DFT results

[r2SCAN] SnIn2ZnO6 [R3]: ρ = 7.03 g/cc, energy relative to competing phases = 41 meV/atom, cohesion energy = 4.43 eV/atom
[r2SCAN+rVV10] CaCuAs [P63/mmc]: bulk elastic modulus = 73 GPa
[r2SCAN+U+rVV10] Gd3CuO6 [R-3]: stabilisation energy of spiral magnetic order with respect to the lowest-energy collinear order = 0.6 meV per magnetic atom
[r2SCAN] GaMgAgTe3(010) slab [Cc]: IP = 5.41 eV